BiInSe3 [R3m], electrons by r²SCAN + SOC (remark: The undoped crystal's own electrons and holes change the coefficient by 10 μV/K or more up to 10¹⁸ per cm³ at 600 K and up to 10¹⁹ at 900 K, and the second set's often at heavier doping and lower temperature too. Those values hang on the gap, and on giving electrons and holes the same relaxation time. r2SCAN usually makes a gap too narrow. HSE06 gives these bands a gap of 0.64 eV) => thermopower at 900 K for a doping level of 1e+18 cm⁻³ -151 uV/K, thermopower at 900 K for a doping level of 1e+19 cm⁻³ -333 uV/K, thermopower at 900 K for a doping level of 1e+20 cm⁻³ -206 uV/K, thermopower at 900 K for a doping level of 1e+21 cm⁻³ -106 uV/K
BiScS₃ [P2₁/m, monoclinic], mobile electrons by r²SCAN + SOC (remark: The undoped crystal's own electrons and holes change the coefficient by 10 μV/K or more up to 10¹⁸ per cm³ at 900 K, and the second set's often at heavier doping and lower temperature too. Those values hang on the gap, and on giving electrons and holes the same relaxation time. r2SCAN usually makes a gap too narrow. HSE06 gives these bands a gap of 1.39 eV) => peak thermoelectric power factor per relaxation time at 300 K 9.0 ×10¹⁰ W/(m K² s), peak thermoelectric power factor per relaxation time at 600 K 17 ×10¹⁰ W/(m K² s), peak thermoelectric power factor per relaxation time at 900 K 21 ×10¹⁰ W/(m K² s)
Hg-1201 [P4/mmm, tetragonal], 300 K by r2SCAN meta-GGA => ω at 50% κph accumulation 38 cm-1, ω at 90% κph accumulation 246 cm-1
ErNiIn [P6̄2m, hexagonal] by r2SCAN meta-GGA => phonon energy at which the cumulative resistivity at 77 K reaches 50% of its total 10 meV
Be2Ge2As3P [C2], at 600 K by r2SCAN meta-GGA => median MFP of heat-carrying phonons 130 nm, thermal-conductivity-weighted median phonon group velocity 3.0 km/s, median lifetime of the phonons responsible for heat conduction 38 ps
double perovskite Eu₂HoTaO₆ by r2SCAN meta-GGA (remark: without LO-TO splitting) => top zone-centre optical mode 760 cm-1
Sr2CaAlO4F [Fmmm] by r2SCAN meta-GGA => highest lattice vibrational frequency 839 cm-1, ωLO,max at Γ 839 cm-1, phonon band center 312 cm-1, Debye temperature from the mean phonon frequency 598 K, largest phonon band gap 153 cm-1, zero-point energy (ZPE) 58.0 meV atom⁻¹
ordered Ge₀.₇₅Si₀.₂₅O₂ [P3₂21, trigonal] by r2SCAN meta-GGA => temperature derivative of the conduction band minimum energy at 300 K without thermal expansion -0.52 meV/K, ZPR_c at fixed lattice constants -220 meV, CBM renormalization at 300 K without thermal expansion -320 meV